DFT results

With r2SCAN+rVV10, we obtain for LiZnP in F-43m a calculated smallest direct gap of 2.197 eV.
Calculations on antifluorite distrontium silicide with GW (G0W0 from PBE) (remark: doubtful: the step to a band edge, which was taken from another method's bands, may not hold here) yield a calculated smallest direct gap of 0.789 eV.